G-La2Si2O7 in P21/c
functional: r²SCAN+rVV10
modulus of elasticity in shear: 44 GPa
E-modulus: 114 GPa